## tetragonal Sr$_2$Y$_2$O$_5$ in P4/mmm, No. 123
HSE06+BSE results
reflectivity at 589 nm: 12.02 %
optical constant n at 589 nm: 2.062

## rhombohedral perovskite LaCuO$_3$, -3% axial strain in the [0001] direction
BEEF-vdW results
reflectivity at 589 nm: 44.37 %
optical constant n at 589 nm: 1.387
k at 589 nm: 2.068
optical constant n at 193 nm: 2.254
k at 193 nm: 0.393

## Ga3B3As4Sb2 in P3m1, on the lattice of Al3B3As4Sb2
DFT (r2SCAN) results
reflectivity at 589 nm: 35.44 %
optical constant n at 589 nm: 3.879
k at 589 nm: 0.479
optical constant n at 193 nm: 1.399
k at 193 nm: 2.914

## orthorhombic CuHg$_2$AlTe$_4$ in Pmn2$_1$, No. 31, -3% axial strain in the [100] direction
PBEsol0 results
reflectivity at 589 nm: 30.39 %
optical constant n at 589 nm: 3.444
k at 589 nm: 0.204
optical constant n at 193 nm: 2.234
k at 193 nm: 2.021